Computed values

When migration of the Zr_Ge–V_Ge pair in rutile germanium(IV) oxide [#136] (path: the lowest for long-range travel along one line, charge -4) is calculated with GGA-PBEsol (remark: a rival form or path lies close; not checked against measurements), the migration volume ΔVm = ∂Em/∂P is 0.3 Å^3, the biaxial strain sensitivity of the activation energy for migration, (001) plane, tension positive is 109 meV/%, the smallest signed change in migration barrier per unit tensile strain over all orientations, uniaxial stress along [100] is -26 meV/% and the maximum strain derivative of the migration barrier over orientations, uniaxial stress along [100] (tensile strain positive) is 80 meV/%.
We ran r²SCAN on C migration by the interstitial mechanism in cubic Y2O3 [Ia-3] (path: the lowest for long-range travel along one line, charge -2) (remark: a rival form or path lies close; not checked against measurements) and found that its migration volume ΔVm = ∂Em/∂P is -2.0 Å^3, its strain derivative of the migration barrier for biaxial strain in the (001) plane (tensile positive), minimum over orientations is 8 meV/%, its rate of change of the diffusion barrier with equibiaxial tensile strain in the (001) plane, highest value over orientations is 38 meV/%, its smallest signed change in migration barrier per unit tensile strain over all orientations, uniaxial stress along [110] is -101 meV/% and its maximum strain derivative of the migration barrier over orientations, uniaxial stress along [110] (tensile strain positive) is 107 meV/%.
We ran GGA-PBEsol on Mg migration by the vacancy mechanism in Ag [Fm-3m] (path: the lowest for long-range travel, on Ag's site, paired with a vacancy of Ag) (remark: this method missed its lab check) and found that its migration volume ΔVm = ∂Em/∂P is 3.1 Å^3, its strain derivative of the migration barrier for biaxial strain in the (111) plane (tensile positive), minimum over orientations is -31 meV/%, its rate of change of the diffusion barrier with equibiaxial tensile strain in the (111) plane, highest value over orientations is -21 meV/%, its smallest signed change in migration barrier per unit tensile strain over all orientations, uniaxial stress along [100] is -58 meV/% and its maximum strain derivative of the migration barrier over orientations, uniaxial stress along [100] (tensile strain positive) is 27 meV/%.
We ran HSE on Cr migration by the interstitial mechanism in theta-Al2O3 [C2/m] (path: the lowest for long-range travel along one line, charge 0) (remark: a rival form or path lies close; not checked against measurements) and found that its migration volume ΔVm = ∂Em/∂P is -0.3 Å^3.
We ran HSE on interstitial Sb diffusion in gallium monophosphide (path: the lowest for long-range travel, charge -1) (remark: a rival form or path lies close; not checked against measurements) and found that its migration volume ΔVm = ∂Em/∂P is -2.4 Å^3, its strain derivative of the migration barrier for biaxial strain in the (001) plane (tensile positive), minimum over orientations is -44 meV/%, its rate of change of the diffusion barrier with equibiaxial tensile strain in the (001) plane, highest value over orientations is 133 meV/%, its smallest signed change in migration barrier per unit tensile strain over all orientations, uniaxial stress along [110] is -22 meV/% and its maximum strain derivative of the migration barrier over orientations, uniaxial stress along [110] (tensile strain positive) is 141 meV/%.
When vacancy-mediated vanadium diffusion on the Co sublattice in hcp cobalt metal (path: the lowest for long-range travel) is calculated with RPBE (remark: a rival form or path lies close; this method missed its lab check), the migration volume ΔVm = ∂Em/∂P is 2.1 Å^3, the biaxial strain sensitivity of the activation energy for migration, (001) plane, tension positive is -30 meV/%, the smallest signed change in migration barrier per unit tensile strain over all orientations, uniaxial stress along [100] is -40 meV/% and the maximum strain derivative of the migration barrier over orientations, uniaxial stress along [100] (tensile strain positive) is 45 meV/%.
When migration of the Se_As–V_As pair in gallium monoarsenide (path: the lowest for long-range travel, charge +2) is calculated with GGA-PBEsol (remark: the pair may not be bound; a rival form or path lies close; the same calculation in r2SCAN missed its lab check), the migration volume ΔVm = ∂Em/∂P is 8.6 Å^3, the strain derivative of the migration barrier for biaxial strain in the (001) plane (tensile positive), minimum over orientations is -130 meV/%, the rate of change of the diffusion barrier with equibiaxial tensile strain in the (001) plane, highest value over orientations is 124 meV/%, the smallest signed change in migration barrier per unit tensile strain over all orientations, uniaxial stress along [110] is -99 meV/% and the maximum strain derivative of the migration barrier over orientations, uniaxial stress along [110] (tensile strain positive) is 61 meV/%.
When migration of the Au_Al–V_Al pair in aluminium (path: the lowest for long-range travel) is calculated with GGA-PBEsol (remark: a rival form or path lies close; this method missed its lab check), the migration volume ΔVm = ∂Em/∂P is 3.8 Å^3, the strain derivative of the migration barrier for biaxial strain in the (111) plane (tensile positive), minimum over orientations is -32 meV/%, the rate of change of the diffusion barrier with equibiaxial tensile strain in the (111) plane, highest value over orientations is -3 meV/%, the smallest signed change in migration barrier per unit tensile strain over all orientations, uniaxial stress along [100] is -41 meV/% and the maximum strain derivative of the migration barrier over orientations, uniaxial stress along [100] (tensile strain positive) is 12 meV/%.
When interstitial Mn diffusion in m-zirconium(IV) oxide (path: the lowest for long-range travel along one line, charge +2) is calculated with GGA-PBEsol (remark: a change of spin could lower the barrier; a rival form or path lies close; not checked against measurements), the migration volume ΔVm = ∂Em/∂P is 4.4 Å^3.
We ran GGA-PBEsol on migration of the Zn_Sc–V_Sc pair in cubic scandium sesquioxide (path: the lowest for long-range travel, charge -4) (remark: the pair may not be bound; a rival form or path lies close; not checked against measurements) and found that its migration volume ΔVm = ∂Em/∂P is 1.1 Å^3, its strain derivative of the migration barrier for biaxial strain in the (001) plane (tensile positive), minimum over orientations is -105 meV/%, its rate of change of the diffusion barrier with equibiaxial tensile strain in the (001) plane, highest value over orientations is 77 meV/%, its smallest signed change in migration barrier per unit tensile strain over all orientations, uniaxial stress along [110] is -81 meV/% and its maximum strain derivative of the migration barrier over orientations, uniaxial stress along [110] (tensile strain positive) is 64 meV/%.
When migration of the Ca_La–V_La pair in A-lanthanum sesquioxide (path: the lowest for long-range travel within one plane, charge -4) is calculated with GGA-PBEsol (remark: the pair may not be bound; a rival form or path lies close; not checked against measurements), the migration volume ΔVm = ∂Em/∂P is 9.6 Å^3, the biaxial strain sensitivity of the activation energy for migration, (001) plane, tension positive is -85 meV/%, the smallest signed change in migration barrier per unit tensile strain over all orientations, uniaxial stress along [100] is -97 meV/% and the maximum strain derivative of the migration barrier over orientations, uniaxial stress along [100] (tensile strain positive) is 129 meV/%.
When migration of the Ta_Nb–V_Nb pair in columbium (path: the lowest for long-range travel) is calculated with r²SCAN (remark: an unconfirmed saddle; the same calculation in PBEsol missed its lab check), the migration volume ΔVm = ∂Em/∂P is -0.5 Å^3, the strain derivative of the migration barrier for biaxial strain in the (110) plane (tensile positive), minimum over orientations is -85 meV/%, the rate of change of the diffusion barrier with equibiaxial tensile strain in the (110) plane, highest value over orientations is 91 meV/% and the strain coefficient of the migration energy under uniaxial tension along [100] is 2 meV/%.
We ran GGA-PBEsol on migration of the Ni_Be–V_Be pair in wurtzite beryllium monoxide [#186] (path: the lowest for long-range travel within one plane, charge -2) (remark: a rival form or path lies close; not checked against measurements) and found that its migration volume ΔVm = ∂Em/∂P is 1.1 Å^3.
We ran RPBE on vacancy-mediated vanadium diffusion on the Ni sublattice in nickel (path: the lowest for long-range travel) (remark: this method missed its lab check) and found that its migration volume ΔVm = ∂Em/∂P is 2.0 Å^3, its strain derivative of the migration barrier for biaxial strain in the (111) plane (tensile positive), minimum over orientations is -35 meV/%, its rate of change of the diffusion barrier with equibiaxial tensile strain in the (111) plane, highest value over orientations is -27 meV/%, its smallest signed change in migration barrier per unit tensile strain over all orientations, uniaxial stress along [100] is -78 meV/% and its maximum strain derivative of the migration barrier over orientations, uniaxial stress along [100] (tensile strain positive) is 36 meV/%.
When interstitial Ar diffusion in indium monophosphide (path: the lowest for long-range travel, charge 0) is calculated with GGA-PBEsol (remark: a rival form or path lies close; the same calculation in r2SCAN missed its lab check), the migration volume ΔVm = ∂Em/∂P is 5.3 Å^3, the strain derivative of the migration barrier for biaxial strain in the (001) plane (tensile positive), minimum over orientations is -39 meV/%, the rate of change of the diffusion barrier with equibiaxial tensile strain in the (001) plane, highest value over orientations is -10 meV/%, the smallest signed change in migration barrier per unit tensile strain over all orientations, uniaxial stress along [110] is -51 meV/% and the maximum strain derivative of the migration barrier over orientations, uniaxial stress along [110] (tensile strain positive) is 23 meV/%.